| Compound | Symmetry | System | Functional | Result |
|---|---|---|---|---|
| tetragonal Ag1 Cu15 N32 P16 | I-4 | - | r²SCANh | calculated band-gap energy (incl. SOC) 3.03 eV; theoretical density 5.40 g/cm^3; E_hull (compound itself excluded from the hull) 15 meV per atom |
| tetragonal Cd2 Hg2 Mg1 Se5 | I-4m2 | interstitial H atom | the study of a defect in HSE06 (with r²SCAN+rVV10's lattice and size correction) | E_f(H_i⁺, EF = E_VBM) from HSE06 referenced to H2(g) 0.41 eV |
| pyrochlore gadolinium stannate | - | - | HSE06 | net magnetization 0.00 μB/atom |
| KC3O4N3 | C2/c | - | r²SCAN+rVV10 | theoretical density 2.03 g/cm^3; E_hull (compound itself excluded from the hull) 483 meV per atom; cohesive energy Ec 5.08 eV atom⁻¹ |
| In5As3S3 | Cm | - | r2SCAN | E_form -0.53 eV atom⁻¹ |
| tetragonal Ir3 Rh2 | I4/mmm | - | r2SCAN | K0 340 GPa |
| triclinic Bi3 O36 Pt1 Ta12 | P1 | - | HSE06 | calculated energy band gap 2.41 eV |
| tetragonal Ge2 Mg1 Tb2(110) slab | P4/mbm | - | r2SCAN | γ_surf 1.41 J m⁻² |
| L12 TiCo3 | - | - | r2SCAN | highest magnetic moment on any atom 1.33 μ_B; μ0M 0.72 T; magnitude of the spin polarisation of the Fermi-level density of states 93 % |
| monoclinic gallium niobate | C2/m | - | r²SCANh | net magnetization 0.00 μB/atom |
| monoclinic Cu2 Hg1 S1 Sn1 Te3 | Cm | - | r²SCAN+rVV10 | modulus of elasticity in shear 21 GPa; Young's modulus of elasticity 55 GPa |
| orthorhombic As1 Bi1 Mg2 O6 | Cmcm | - | HSE06 | electron complexity factor (HSE06) 4.1; HSE06 electron effective mass along the lightest direction 0.47 mₑ; effective mass m* of electrons along the axis of largest mass from the HSE06 hybrid functional 21.13 mₑ; min[E_CB2(k) − E_CB1(k)] for k near the CBM (HSE06) 0.87 eV; assured electron Fermi-surface complexity factor Nv*K* at the HSE06 level 4.1; assured electron DOS mass mde calculated with the HSE06 hybrid functional 2.70 mₑ |
| triclinic S1 Ta6 | P-1 | - | r²SCAN+rVV10 | K0 211 GPa |
| La5Bi3 | P63/mcm | - | r²SCAN+rVV10 | elongation of the equilibrium crystal shape 1; flatness of the minimum-surface-energy crystal shape 1.08; area fraction of the dominant facet family in the Wulff shape 33 %; surface energy weighted by Wulff facet area fractions 0.916 J m⁻²; formation energy of a 5 nm nanoparticle -0.769 eV atom⁻¹; equilibrium morphology sphericity 0.96 |
| rhombohedral S3 Sb1 Tl3(11-20) slab | R3m | - | r2SCAN | γ_surf 0.22 J m⁻² |
| monoclinic calcium orthotellurate | P2_1/c | - | DD-RSH-CAM | calculated fundamental gap at the DD-RSH-CAM level 7.62 eV |